Tm4IrHg3 (Cmmm)
functional: DFT (PBEsol)
full-QHA αV/3 at 300 K (PBEsol): 13.5 ppm/K
degree of cancellation of the positive part of the thermal expansion by negative-γ phonon modes at 300 K with the PBEsol functional: 0.0 %

Ga2Al3SiSb4 (C2)
functional: DFT (PBEsol)
full-QHA αV/3 at 300 K (PBEsol): 4.5 ppm/K
proportion of the expansion from γ > 0 modes offset by γ < 0 modes at 300 K in PBEsol: 42 %

LaPt (Fm-3m)
functional: DFT (PBEsol)
full-QHA αV/3 at 300 K (PBEsol): 10.0 ppm/K
degree of cancellation of the positive part of the thermal expansion by negative-γ phonon modes at 300 K with the PBEsol functional: 9 %

Zr4RuOsSi4 (Cm)
functional: DFT (PBEsol)
full-QHA αV/3 at 300 K (PBEsol): 6.9 ppm/K
proportion of the expansion from γ > 0 modes offset by γ < 0 modes at 300 K in PBEsol: 0.0 %

ErMgGa3 (Imma)
functional: DFT (PBEsol)
full-QHA αV/3 at 300 K (PBEsol): 20.5 ppm/K
degree of cancellation of the positive part of the thermal expansion by negative-γ phonon modes at 300 K with the PBEsol functional: 0.0 %
mean linear CTE mismatch vs 21 × 10⁻⁶/K at 300 K (PBEsol): 2.5 ppm/K

tetragonal lanthanum dicarbide
functional: PBEsol, fully quasi-harmonic
full-QHA αV/3 at 300 K (PBEsol): 9.7 ppm/K

GdMnNiB6 (Imm2)
functional: DFT (PBEsol)
full-QHA αV/3 at 300 K (PBEsol): 6.7 ppm/K
degree of cancellation of the positive part of the thermal expansion by negative-γ phonon modes at 300 K with the PBEsol functional: 0.0 %

Zr5Sb4 (P63/mcm)
functional: DFT (PBEsol)
full-QHA αV/3 at 300 K (PBEsol): 10.9 ppm/K
proportion of the expansion from γ > 0 modes offset by γ < 0 modes at 300 K in PBEsol: 0.0 %

Nd2ThN3 (Immm)
functional: DFT (PBEsol)
full-QHA αV/3 at 300 K (PBEsol): 7.8 ppm/K
proportion of the expansion from γ > 0 modes offset by γ < 0 modes at 300 K in PBEsol: 0.0 %

LiIr2Ge (Fm-3m)
functional: DFT (PBEsol)
full-QHA αV/3 at 300 K (PBEsol): 9.1 ppm/K
degree of cancellation of the positive part of the thermal expansion by negative-γ phonon modes at 300 K with the PBEsol functional: 0.0 %

Y4Rh9Ge5 (R-3m)
functional: DFT (PBEsol)
full-QHA αV/3 at 300 K (PBEsol): 9.9 ppm/K
proportion of the expansion from γ > 0 modes offset by γ < 0 modes at 300 K in PBEsol: 0.0 %

Nb3SnH (Ama2)
functional: PBEsol, fully quasi-harmonic
full-QHA αV/3 at 300 K (PBEsol): 7.1 ppm/K

Mo6Be2C7 (R-3m)
functional: DFT (PBEsol)
full-QHA αV/3 at 300 K (PBEsol): 4.2 ppm/K
proportion of the expansion from γ > 0 modes offset by γ < 0 modes at 300 K in PBEsol: 0.0 %

Tm4RuHg2Tl (P4/mmm)
functional: DFT (PBEsol)
full-QHA αV/3 at 300 K (PBEsol): 15.9 ppm/K
degree of cancellation of the positive part of the thermal expansion by negative-γ phonon modes at 300 K with the PBEsol functional: 0.0 %

Zr3Nb6Ge2C7 (R-3m)
functional: DFT (PBEsol)
full-QHA αV/3 at 300 K (PBEsol): 6.6 ppm/K

BaAu2Si2 (I4/mmm)
functional: DFT (PBEsol)
full-QHA αV/3 at 300 K (PBEsol): 18.5 ppm/K
proportion of the expansion from γ > 0 modes offset by γ < 0 modes at 300 K in PBEsol: 0.0 %

Tm4IrHg2Cd (P4/mmm)
functional: DFT (PBEsol)
full-QHA αV/3 at 300 K (PBEsol): 15.4 ppm/K
degree of cancellation of the positive part of the thermal expansion by negative-γ phonon modes at 300 K with the PBEsol functional: 0.0 %

rock-salt lanthanum monoxide
functional: DFT (PBEsol)
full-QHA αV/3 at 300 K (PBEsol): 10.2 ppm/K
degree of cancellation of the positive part of the thermal expansion by negative-γ phonon modes at 300 K with the PBEsol functional: 1 %

ThRuBN (P4/nmm)
functional: DFT (PBEsol)
full-QHA αV/3 at 300 K (PBEsol): 6.4 ppm/K
proportion of the expansion from γ > 0 modes offset by γ < 0 modes at 300 K in PBEsol: 1 %
absolute value of the mean linear thermal expansion coefficient at 300 K (PBEsol): 6.2 ppm/K

ZrNbSi (I4/mmm)
functional: DFT (PBEsol)
full-QHA αV/3 at 300 K (PBEsol): 6.4 ppm/K
proportion of the expansion from γ > 0 modes offset by γ < 0 modes at 300 K in PBEsol: 0.0 %

DyMg5CuAg3 (R3m)
functional: DFT (PBEsol)
full-QHA αV/3 at 300 K (PBEsol): 23.3 ppm/K
proportion of the expansion from γ > 0 modes offset by γ < 0 modes at 300 K in PBEsol: 0.0 %
mean linear CTE mismatch vs 21 × 10⁻⁶/K at 300 K (PBEsol): 0.4 ppm/K

Mg3V6C2N6 (P-31m)
functional: DFT (PBEsol)
full-QHA αV/3 at 300 K (PBEsol): 7.9 ppm/K
proportion of the expansion from γ > 0 modes offset by γ < 0 modes at 300 K in PBEsol: 0.0 %

BaPd2Cd4 (P42/mnm)
functional: DFT (PBEsol)
full-QHA αV/3 at 300 K (PBEsol): 17.7 ppm/K
proportion of the expansion from γ > 0 modes offset by γ < 0 modes at 300 K in PBEsol: 0.0 %
mean linear CTE mismatch vs 21 × 10⁻⁶/K at 300 K (PBEsol): 5.1 ppm/K

Ce4PdTl12 (Im-3m)
functional: DFT (PBEsol)
full-QHA αV/3 at 300 K (PBEsol): 22.3 ppm/K
proportion of the expansion from γ > 0 modes offset by γ < 0 modes at 300 K in PBEsol: 0.0 %
mean linear CTE mismatch vs 21 × 10⁻⁶/K at 300 K (PBEsol): 1.7 ppm/K